r2SCAN+rVV10 gives the reaction H2S(g) → S(surface) + H2(g) on bare buckled-dimer Ge(100), p(2×2) cell, following sulfur adsorption to 3.1 × 10¹⁴ cm⁻² (1.28 nm² slab cell) (remark: this method missed its lab check on metals; a rebuilt layer, which a real surface needn't reach) a coverage-averaged reaction energy, 0 → this coverage of -0.96 eV.